Calculated properties

| Compound | Symmetry | Case | Theory | Remark | Result | measured |
|---|---|---|---|---|---|---|
| In3TeSeS | Cm | +2% biaxial strain in the (100) plane, other dimensions held | HSE | doubtful: the step to a band edge, which was taken from another method's bands, may not hold here | calculated Eg^dir 0.933 eV | - |
| NbReS2Se2 | #187 | (0001) biaxial strain, ε = +1.5% | r²SCAN+D3(BJ) | - | density of states within about 0.2 eV of the Fermi energy 0.670 states/eV per atom; strain-induced change in total energy 6.556 meV per atom; mean in-plane stress σ∥ (positive = tensile) 3.538 GPa | - |
| MoS2 | - | freestanding sheet, uniaxial ε = +0.75% along the shortest lattice translation | non-SCC DFTB+LJ (tight binding) | - | calculated band gap Eg 1.2 eV | - |
| CdZn3S2Te2 | #115 | (001) biaxial strain, ε = +0.8% | DFT-LDA | doubtful | orientationally averaged effective hole mass (harmonic average) 0.232 m0 | - |
| Cu3SbSe4 | #121 | (001) biaxial strain, ε = +3% | PBE+D3(BJ) | - | density of states within about 0.2 eV of the Fermi energy 0.357 states/eV per atom | - |
| PbTiSb2 | #160 | -2.4% axial strain in the [0001] direction | GGA-PBE | - | minimum optical phonon frequency ω_min at the Γ point (imaginary modes negative) 23.35 1/cm | - |
| Rb2Cs2PBr | #166 | - | GGA-PBE | doubtful | Hill-averaged shear modulus GH 3.85 GPa; polycrystalline Young's modulus (Hill) 9.87 GPa; elastic stiffness c11 15.46 GPa; elastic stiffness c12 7.12 GPa; elastic stiffness c13 4.91 GPa; elastic stiffness c33 8.11 GPa | - |
| HfMoS2Te2 | #156 | - | SCAN | - | density of states within about 0.2 eV of the Fermi energy 0.348 states/eV per atom | - |
| YGe2TaO6 | #225 | - | MS2 | - | calculated band gap Eg 1.4 eV | - |
| GaPO4 | #82 | +1.2% axial strain in the [110] direction | r²SCAN | - | strain-induced change in total energy 0.094 meV per atom; σ_uniaxial (tensile > 0) 0.453 GPa | - |
| Mn2SeTe | P-6m2 | - | GGA-PBE | - | largest atomic spin magnetic moment 3.887 μ_B | - |
| TaNbS5 | #38 | under 3 GPa pressure | optB88-vdW | - | density of states within about 0.2 eV of the Fermi energy 0.587 states/eV per atom | - |
| C | Fd-3m | +1% biaxial strain in the (111) plane, other dimensions held | HSE06@PBE | - | calculated band gap Eg 5.2 eV | unstrained C (diamond, Fd-3m): band gap = 5.3 eV (0 K) |
| MnFeSi | #194 | - | GGA-PBE | - | magnetization M 0.9 μB/atom | - |
| SnSiO4 | C2221 | - | PBE+D3(BJ) | doubtful: it includes the strain energy of another functional's geometry | formation energy -2.1 eV per atom | - |
| Pb2HgSTe2 | #156 | - | GGA-PBEsol | doubtful | electron band mass 0.09 m0 | - |